Calculated properties

| Formula | Symmetry | System | Theory | Remark | Highest-frequency Γ mode without LO–TO splitting [cm-1] |
|---|---|---|---|---|---|
| V4GaSn | P4/mmm, No. 123 | in the unit cell of V4GaGe | SevenNet-l3i5 (machine-learned potential) | without LO-TO splitting | 337 |
| CuAgIn2S4 | I-4, No. 82 | - | GAM | without LO-TO splitting | 294 |
| TiNH | F-43m, No. 216 | strained +3% in shear between [001] and [110] | DFT (LDA) | without LO-TO splitting | 1228 |
| NbGe2 | I4/mmm, No. 139 | - | DFT-HSE06 | without LO-TO splitting | 222 |
| In2Al3GaAs4P2 | Cm, No. 8 | under 1 GPa pressure | DFT-PBEsol | without LO-TO splitting | 390 |
| Tl3TeBr | C2/m, No. 12 | +3% equibiaxial strain in (100), other strain components zero | DFT-r2SCAN | without LO-TO splitting | 95 |
| Y2Sc3In2N7 | R3m | - | DFT-r2SCAN | without LO-TO splitting | 622 |
| Ca3IrC4 | C2/m, No. 12 | - | DFT-PBEsol | without LO-TO splitting | 1669 |
| ordered GaP0.8Sb0.2 | I-4m2, No. 119 | in the unit cell of Ga5As4Sb | DFT-PBEsol | without LO-TO splitting | 330 |
| RbCdP | P-6m2, No. 187 | - | DFT-PBEsol | without LO-TO splitting | 273 |
| LaPdMnGe2 | I-4m2, No. 119 | under 10 GPa pressure | DFT-PBEsol | without LO-TO splitting | 263 |
| Sr3CuAg2As3 | R32 | at 2 GPa | DFT-HSE06 | without LO-TO splitting | 225 |